Computed values

Bi2CdZnO4BrCl (space group Pm) by r2SCAN+rVV10 => bulk elastic modulus 51 GPa
Ba3IrO6 (space group P2_1/c) by DFT (r2SCAN) => shear modulus 25 GPa, Young's modulus 68 GPa